r2SCAN with HSE06 band edges run on ordered Mg₀.₇₅Hg₀.₂₅S [P4̄3m, No. 215], Li_Mg, in the growth that favours it most (remark: further charges may be stable) finished: formation energy with Fermi level in mid gap = 0.49 eV
r2SCAN with HSE06 band edges run on Ba₂SrO₃ [Immm, No. 71], F_O, site 4j at 0.5 0 0.15, in the growth that favours it most (remark: further charges may be stable) finished: formation energy with Fermi level in mid gap = -1.21 eV
r2SCAN with HSE06 band edges run on LuY₃O₆ [C2, No. 5], Luᵢ, in the growth that favours it most (remark: further charges may be stable) finished: formation energy with Fermi level in mid gap = 0.06 eV
r2SCAN+rVV10 with HSE06 band edges run on Ba₂CaAl₂As₄ [C2/m, No. 12], Si_Al, in the growth that favours it most finished: formation energy with Fermi level in mid gap = 0.76 eV